Calculated properties

DFT (LDA) predicts that a bilayer of WSSe (Se-W-S from the bottom) on WSSe (S-W-Se from the bottom) midway between AbA BcB and AbA CaC stacking (site letters run upward, cations lowercase and anions uppercase, doped between two symmetric gate electrodes, Fermi statistics at 300 K, nuclei fixed) (remark: not checked against measurements) has an electronic free energy F_el referenced to AbA BcB stacking at a sheet electron density of 3×10¹³ cm⁻² of 15.77 meV per unit cell. r²SCAN-D4//ωB97X-D3(BJ) predicts that gaseous CrS3 (name: chromium trisulfide) (remark: not checked against measurements; not a one-electron transition, so may not be a spectrum's first strong band) has an E(neutral) − E(anion) with both at the neutral equilibrium geometry of 3.47 eV and a first VDE of the corresponding monoanion of 3.60 eV. PBEsol on r²SCAN+rVV10 geometries gives a shorted capacitor of polar (Pca21) Hf0.5Zr0.5O2 (001) between W(110) electrodes (8 cation planes thick, ordered alloy, bcc W strained to fit the film, abrupt single-domain model, polarization counted from cubic fluorite, with 1/6 O removed for each outermost cation at its top interface, polarized toward the top interface) (remark: not checked against measurements; includes any change in the interface's reconstruction) a relative formation energy ΔE_f (stoichiometric interface as zero, O2 reservoir at 0 K, uncorrected) of 4.54 eV per O removed. HSE06+rVV10 on r²SCAN+rVV10 geometries predicts that a single Na atom on unsupported pristine monolayer hexagonal BN at 6% equibiaxial tensile strain (remark: not checked against measurements) has an energy barrier for passing through the monolayer from the landing site of 6.84 eV. HSE06 on r²SCAN geometries gives an In atom (bonded to 6 O; 2.69 Å from the defect) at interstitial H (charge -1; as a hydroxyl; nearest metals Zn at 2.3 Å, In at 2.4 Å, In at 2.7 Å, In at 2.8 Å and In at 3.0 Å) in amorphous 3:1:2 indium-gallium-zinc oxide (remark: such values missed their lab check, which had only other elements; a learned potential made the glass; metals trap two of the electrons, and in HSE06 such forms are almost never as stable as charge +1; includes a lasting rearrangement of the glass; the sign means little, as η is near 1) an indium-115 quadrupolar coupling C_Q of -162 MHz. r²SCAN+rVV10 predicts that W on free-standing graphene with an N_4 divacancy (N substituting rim carbons) (at the saddle point for penetration through the sheet) (remark: the spin state depends on the k-mesh) has a Hirshfeld-partitioned spin magnetization on W of 2.01 μB and a spin moment of the whole cell (N↑ − N↓) of 2 μB. r²SCAN+rVV10 gives the band of the Hf-O stretch of OH bonded to Hf (the 3rd highest in wavenumber of 3 such; 2 modes per cell) at the reacting site before the step Hf-O-H* + ZrCl4 → Hf-O-ZrCl3* + HCl (earlier: HfCl4 binds at O-H and loses Cl as HCl, then H2O replaces the grafted group's Cl with OH, releasing HCl (three times)) on SiO2(101) (α-cristobalite, 4.9 single silanols/nm²) (supercell cross-section 1.6 nm²) a ⟨d⟩ of the stretching bonds of 2.013 Å, a k_∥ (Cartesian, interatomic, along the bond) of 15.4 eV/Å² and a contribution of the assigned motion to the band of 62 %. DFT-r2SCAN gives a Sc dopant on a Ga site in β-gallium oxide [C2/m, #12] (charge-neutral, on the Ga(oct) sublattice) an on-site spring constant k_min of scandium in the most compliant direction of 14.5 eV/Å², an intermediate principal value of the onsite force-constant tensor Φ_ii of the scandium atom of 19.7 eV/Å² and a Sc self-force constant along the stiffest principal axis of 21.3 eV/Å². PBEsol on r²SCAN+rVV10 geometries gives an O vacancy at the 180° domain wall on (11-20) in wurtzite ZnO (armchair-type inversion boundary, defect charge +2, wall area per defect 116 Å²) (remark: not checked against measurements; uncorrected for its images' field, which can attract the wall) a defect-to-DW binding energy (positive means attraction) of 0.171 eV and an absolute value of the defect energy difference between the two domains of 0.000 eV. r²SCAN+rVV10 with HSE06 band edges predicts that Cr on As's site in alpha-As2Te3 [C2/m] (on the 4i site with 6 Te neighbours at a mean 2.87 Å, in the growth that favours it most, with chemical potentials relative to the elements of -1.18 eV for Cr and 0 eV for As) (remark: not checked against measurements) has a formation energy at the VBM for charge state 0 of -0.02 eV and a defect formation energy at mid-gap of -0.02 eV. DFT-r2SCAN gives the recoil ejection of O from the surface of bare TiN(100) + 1.4 O/nm² (outermost O atom with 1 O-Ti bond to the surface, recoil along the outward surface normal, 0.71 nm² cell, 0 K) (remark: not checked against measurements) a rigid dissociation energy for loss of neutral O (no atoms relaxed) of 7.63 eV. DFT-HSE06 predicts that K on In's site in zinc-blende InP [F-43m] (remark: a further charge may be stable) has a maximum stable charge state of 0.00 e and a lowest thermodynamically stable charge state of -2 e. BEEF-vdW on rescaled rev-vdW-DF2 geometries gives substitutional P at the Ni site 1.4 Å below the Al-terminated NiAl(100) surface (remark: the same calculation in rev-vdW-DF2 missed its lab check on pure metals; the clean slab may be magnetic; metastable, as the impurity lies over 1 eV lower away from the site) an E_f(P_Ni) vs. PH3(g) − 3/2 H2(g) and FM solid Ni of 1.61 eV. RPBE//r²SCAN+rVV10 predicts that a neutral C atom on As's site in clean (001) surface of GaAs in the β2(2×4) structure (periodic surface cell, 2.55 nm²) (remark: r2SCAN+rVV10 missed its lab check; a carrier lies partly on the slab's underside; may include the trapping of the dopant's carrier) has a segregation energy from the seventh atomic layer to the top atomic layer (negative if favourable) of 0.55 eV, a segregation energy from the seventh atomic layer to the third atomic layer (a fourfold site) (negative if favourable) of -0.26 eV, a segregation energy from the seventh atomic layer to the third atomic layer (a threefold site next to one anion) (negative if favourable) of 0.44 eV and a segregation energy from the seventh atomic layer to the fifth atomic layer (negative if favourable) of 0.05 eV. DFT-r2SCAN predicts that HfO2 (hafnium oxide) [P21/c, #14] (baddeleyite-type, a < b < c setting, β = 100°, uniaxial strain ⊥ (100), no lateral cell relaxation) has a tensile stress (true) at 1.2% extension of 4.36 GPa, a tensile stress (true) at 3% extension of 11.0 GPa, a tensile stress (true) at 6% extension of 21.5 GPa and a tensile stress (true) at 9% extension of 30.1 GPa. rev-vdW-DF2 predicts that the CCCH2CHCCCHCH2 ring adsorbed on Ir(211) (remark: this method missed its lab check) has an E_form using CH4 gas and H2 gas as references of 7.24 eV. DFT (LDA) predicts that P42/nmc tetragonal ZrO2, In on 12.5% of cation sites, compensating O vacancies on 3.12% of O sites (relaxed lattice parameters and positions (zero stress), one Zr28In4O62 SQS, no configurational averaging) (remark: not checked against measurements) has a ⟨ε_∞⟩ of 5.49. HSE06 on r²SCAN+rVV10 geometries predicts that the 180° domain wall on (010) in polar orthorhombic (Pca21) ZrO2 (with the tetragonal pattern reversed and the polar layers in register, which is locally Pbca, strained across the polar axis by -1.5% along a and 0% along b) (remark: not checked against measurements) has a domain wall energy per unit area of -16.7 mJ/m² and a barrier to translate the whole wall by one step with each O remaining in its original cation tetrahedron of 393.9 mJ/m². DFT-r2SCAN gives a Ti dopant on a Si site in 4H-silicon carbide [P63mc, #186] (Si(k) site, total magnetization 0 μ_B (q = 0) and 1 μ_B (q = -1)) (remark: one charge would lose its carrier to a band; this method missed its lab check) an E(0/-1) - E_VBM of 2.73 eV and an E_CBM - E(0/-1) of -0.13 eV. In the lab, SiC (4H, P63mc) shows a defect level below the conduction band of 0.17 eV (for Ti, acceptor, electron trap, one of two levels) and a defect level below the conduction band of 0.12 eV (for Ti, acceptor). LAK on r²SCAN geometries predicts that ZnO (P63mc) with Se on 1.39% of the O sites (5.9×10²⁰ cm⁻³) (periodic array of neutral dopants, at the undoped r2SCAN lattice, no spin-orbit coupling) (remark: not checked against measurements) has a v_doped/v_undoped (conduction band velocity, supercell folding corrected, at the filling level for one electron per dopant) of 1, a spectral weight of the unfolded conduction band at the level corresponding to one electron per dopant of 97 %, a Se character of the CB (at E_F for 1 e⁻ per dopant) of 0.9 % and a contribution of the replaced host atom to the conduction band before doping, at the Fermi level for one electron per dopant of 0.7 %. ωB97M(2) with measured sublimation enthalpies and rev-vdW-DF2's formation energy of the solid predicts that the deposition of MoSi2(s) from MoCl4(g) and 4 SiH4(g), releasing 2 SiCl2(g) and 8 H2(g) (remark: the same calculation in ωB97M-V missed its lab check) has a ΔH_298K for the reaction of -2.21 eV. LDA on r²SCAN+rVV10 geometries gives a vacancy of Ga at the 180° domain wall on (21-30) in wurtzite GaN (an IDB* with a kink every 2½ cells, whose step moves those kinks, charge -3, one defect per 87 Å² of wall) (remark: not checked against measurements; uncorrected for its images' field, which can attract the wall) an energy barrier for the domain wall to step through the defect in the easier direction of 0.354 eV, a barrier to the wall stepping through the defect in the less favorable direction of 0.356 eV, an overall DW propagation barrier across the defect site (easier direction) of 1.754 eV and an overall barrier to wall passage through the defect, higher-barrier direction of 1.943 eV. r²SCAN+rVV10 predicts that the reaction [C5H13O2Si]* + Ru(tmm)(CO)3 → [C5H13O2Si]Ru(tmm)(CO)2* + CO (Ru(tmm)(CO)3 = tricarbonyl(trimethylenemethane)ruthenium) at a full inhibitor layer of trimethoxy(propyl)silane (bound by Si(nPr)(OMe)3 + H* → SiC5H13O2* + CH4O; 1.6 per nm²) on amorphous Ta2O5 surface with an OH density of 4.7 nm⁻² (simulation cell cross-section 1.27 nm²) (remark: not checked against measurements; an unconfirmed saddle; one patch of a glass that a learned potential made; the slab has a lower form) has an E_TS − E(separated reactants) of 1.21 eV and a barrier height measured from the adsorbed state of 1.91 eV. DFT-HSE06 predicts that amorphous In_5Zn_1O_x (remark: a learned potential made the glass) has an atomic contribution of In to the conduction-band edge state of 42 %, an atomic contribution of Zn to the conduction-band edge state of 6 % and an atomic contribution of O to the conduction-band edge state of 52 %. r²SCAN+rVV10 predicts that a surface Ni atom (bonded to H and 5 Si, and to Si of the adsorbate; 0.2 Å above the adsorbate-free surface's top heavy atom) beside intact adsorbed SiH4 on bare NiSi(010), in the setting Pnma, whose b is the shortest axis (coverage 0.89 per nm²) (remark: the thin slab distorts; the surface is metastable, as it has a lower form; at best metastable, as a reacted form is lower) has an internuclear distance of the nickel-hydrogen bond of 1.58 Å, a length of the shortest nickel–silicon bond of 2.38 Å, a largest bond length d(Ni–Si) of 2.71 Å and a Ni–Si(ads) bond length of 2.32 Å. r²SCAN+rVV10 gives Hf0.5Zr0.5O2:Er (Pca2₁, 6.25% cation-site substitution, 1.56% of O sites vacant for charge balance) ((111) film, +2% epitaxial strain, one Hf15Zr15Er2O63 SQS supercell) a cell volume per cation of 34.58 Å³, an average anion off-centering along the polar direction, relative to the fluorite sites of 0.249 Å and a (σ_xx + σ_yy)/2 with z along the plane normal, tensile positive of 6.4 GPa. LC-ωPBE-D3(BJ)/SMD//B3LYP-D4 predicts that F⁻-induced Si–Ge bond scission in the SiGe model cluster Si(OH)3-GeH3 in water (1 M etchant, 3 more waters treated explicitly, associative channel) (remark: this method missed its lab check; ωB97M-V's barriers for Ge and SiGe are far above those from measured etch rates) has a ΔG‡(25 °C, largest rise from reactants or any earlier minimum) of 54.4 kJ mol⁻¹ and a log₁₀(k_TST/s⁻¹) per bond (25 °C, [etchant] = 1 M) of 3.3. PBEsol on rescaled r²SCAN geometries predicts that the O interstitial in TiB2 (titanium diboride) [P6/mmm, #191] (O absorbed from O2 gas into its preferred site, coordinated to 1 B) (remark: not checked against measurements) has a solution energy without ZPE correction of 2.36 eV and a ZPE-corrected solution energy (ZPE from r2SCAN) of 2.45 eV. r²SCAN-D4//PBE0-D3(BJ) gives the gas-phase reaction SeCl(NH2) → SeCl + NH2 (remark: not checked against measurements) a bond dissociation enthalpy (BDE) at 298 K of 249.3 kJ mol⁻¹. r²SCAN+rVV10 gives HfO2:Ca (Pca2₁, 3.12% cation-site substitution, 1.56% of O sites vacant for charge balance) ((001) film, -3% epitaxial strain, one Hf31CaO63 SQS supercell) (remark: not checked against measurements) a unit-cell parameter a of 5.078 Å, a b lattice parameter of 4.871 Å and a cell length c of 5.169 Å. DD-PBE0 gives interstitial O in amorphous In-Ga-Zn oxide (In:Ga:Zn = 4:2:3) (at a site where it rests at charge 0 as a peroxide ion, with O bonded to Ga at 1.96 Å, In at 2.19 Å, and O bonded to In at 2.09 Å, Zn at 2.19 Å, In at 2.64 Å, Fermi level at the conduction band minimum, against ½O2) (remark: a learned potential made the glass; not checked against measurements, and a related check on crystals missed; a single hole may be bound too weakly; one site in one model; includes a lasting rearrangement of the glass) a defect formation energy E^f[X^q] for q = -1 of -0.13 eV. DFT-r2SCAN predicts that an O atom (bonded to 1 In and 2 Zn; 2.67 Å from the defect) at an O vacancy (charge +2; the missing O was bonded to 1 In, 1 Ga and 1 Zn; nearest metals Ga at 2.1 Å, Zn at 2.1 Å, In at 2.5 Å, Ga at 3.0 Å and Zn at 3.4 Å) in InGaZnO4 (amorphous) (remark: not checked against measurements; a learned potential made the glass; without the cell's charged background, about 0.2 eV higher per unit of positive charge; with the core hole its sign may differ) has an O 1s XPS binding energy shift (initial-state approximation) referenced to the mean of all O sites in the defect-free film of -0.33 eV and an initial-state oxygen 1s core-electron binding energy minus that of the same atom without the defect of 0.33 eV.